CsNaBi3 [Fmmm] | DFT (r2SCAN) | density 6.054 g/cm^3 | mean NN distance 3.245 angstrom | a-axis lattice constant 9.065 angstrom | lattice parameter b 10.31 angstrom | c-axis lattice parameter 18.38 angstrom | avg. NN distance at the Na site (10 neighbors) 3.710 angstrom
WRu [Pmma] | DFT-PBEsol | density 16.27 g/cm^3 | mean NN distance 2.673 angstrom | a-axis lattice constant 4.389 angstrom | lattice parameter b 2.808 angstrom | c-axis lattice parameter 4.718 angstrom | avg. NN distance at the Ru site (12 neighbors) 2.743 angstrom
Ta2Al3 [Cmcm] | DFT (r2SCAN) | density 9.064 g/cm^3 | mean NN distance 2.644 angstrom | a-axis lattice constant 2.823 angstrom | lattice parameter b 25.82 angstrom | c-axis lattice parameter 4.453 angstrom | average distance from the Al site to its first coordination shell 2.576 angstrom
MoRh3Co2 [P-6m2] | DFT (r2SCAN) | density 10.85 g/cm^3 | mean NN distance 2.599 angstrom | a-axis lattice constant 2.704 angstrom | c-axis lattice parameter 12.63 angstrom | avg. NN distance at the Rh site (12 neighbors) 2.662 angstrom